Computed values

- Cu₂O (copper oxide) (space group Cmcm), (100)-oriented surface, 11.0 Å film: r²SCAN+rVV10 surface formation energy 0.67 J m-2
- Ta-Nb-Sn compound TaNbSn (space group I4mm), (100)-oriented surface, 7.0 Å film: HSE (remark: doubtful: it includes the strain energy of another functional's geometry) surface formation energy 2.37 J m-2
- Au-Al compound Au₂Al (space group Cmc2₁), (110)-oriented surface, 9.6 Å film: HSE (remark: doubtful: it includes the strain energy of another functional's geometry) surface formation energy 0.99 J m-2
- PtAuAg2 (space group P-6m2), (11-20) surface, 7.0 Å film: EAM (force field) surface formation energy 1.43 J m-2
- Pb₂SnS₃ (lead tin sulfide) (space group Immm), (001)-oriented surface, 18.6 Å film: TPSS surface formation energy 0.38 J m-2
- BaPdO₃ (barium palladium oxide) (space group P6₃mc), (101̄0)-oriented surface, 14.7 Å film: r²SCAN surface formation energy 0.55 J m-2
- Sc-Fe-Co compound Sc₄FeCo₃ (space group I4/mmm), (100)-oriented surface, 8.7 Å film: r²SCAN+rVV10 (remark: doubtful: it includes the strain energy of another functional's geometry) surface formation energy 1.78 J m-2
- Ni2Cu7 (space group P-31m), (10-10) surface, 3.7 Å film: HSE (remark: doubtful: it includes the strain energy of another functional's geometry) surface formation energy 1.41 J m-2
- MgPtPdAl (space group F-43m), (110) surface, 4.4 Å film: GGA-PBEsol surface formation energy 1.31 J m-2
- ordered Hg₀.₇₅Zn₀.₂₅Te (space group I4̄2m), (100)-oriented surface, 9.6 Å film: GGA-PBEsol surface formation energy 0.42 J m-2
- ordered MgIn₀.₇₅Ga₀.₂₅ (space group P4/mmm), (110)-oriented surface, 4.5 Å film: DFT-LDA (remark: doubtful: it includes the strain energy of another functional's geometry) surface formation energy 0.72 J m-2
- Sc-Ir-Ni compound Sc₅IrNi₄ (space group P4/mmm), (110)-oriented surface, 8.8 Å film: HSE (remark: doubtful: it includes the strain energy of another functional's geometry) surface formation energy 1.43 J m-2
- Ni-Au-Cu compound Ni₂AuCu₈ (space group C2/m), (001)-oriented surface, 16.5 Å film: vdW-DF3-opt1 (remark: doubtful: it includes the strain energy of another functional's geometry) surface formation energy 2.35 J m-2
- SrIrGe3 (space group I4mm), (100) surface, 8.9 Å film: HSE (remark: doubtful: it includes the strain energy of another functional's geometry) surface formation energy 0.95 J m-2
- La₃V₂N₆ (lanthanum vanadium nitride) (space group I4/mmm), (101)-oriented surface, 11.4 Å film: HSE (remark: doubtful: it includes the strain energy of another functional's geometry) surface formation energy 1.23 J m-2
- Co2NiCu (space group P3m1), (11-20) surface, 4.9 Å film: r²SCAN surface formation energy 2.36 J m-2